When the band of the O-H stretch of hydrogen-bonded OH bonded to Si (mixed with the O-H stretch of weakly hydrogen-bonded OH bonded to Hf and Si; the higher in wavenumber of 2 such; one mode per cell) at the reacting site after the step O-HfCl3* + glycol → O-HfCl2(OCH2CH2OH)* + HCl (earlier: HfCl4 binds at O-H and loses Cl as HCl) on α-cristobalite SiO2(101) with 4.9 single silanols per nm² (1.6 nm² cell) is calculated with r2SCAN+rVV10 (remark: such values missed their lab check in r2SCAN+rVV10; the product may have lower forms; rough for a hydrogen-bonded group), the Morse-estimated fundamental ν01 is 3449 cm-1. When the band of the O-H stretch of hydrogen-bonded OH bonded to two Al and Hf (2 modes per cell) at the reacting site before the step O-H* + O-Hf(OH)3* → (O)2Hf(OH)2* + H2O (earlier: HfCl4 binds at O-H and loses Cl as HCl, then H2O replaces the grafted group's Cl with OH, releasing HCl (three times)) on hydroxylated α-Al2O3(0001), with 15.3 bridging OH per nm² (1.4 nm² cell) is calculated with r2SCAN+rVV10 (remark: such values missed their lab check in r2SCAN+rVV10; rough for a hydrogen-bonded group), the Morse-estimated fundamental ν01 is 3221 cm-1.